Calculated properties

r²SCAN+D3(BJ) run on Ge3SiO8 (R-3, no. 148), under biaxial strain of -1.2% in the (0001) plane finished: mean electron effective mass = 0.25 m_e
GFN1-xTB (tight binding) run on CSi3 (P-4m2) finished: elastic constant C44 = 89.39 GPa, Poisson's ratio (Hill average) = 0.278, Vickers hardness (empirical estimate) = 10.13 GPa, longitudinal speed of sound in a polycrystal = 9.361 km/s, transverse speed of sound in a polycrystal = 5.190 km/s, elastic Debye temperature = 682.5 K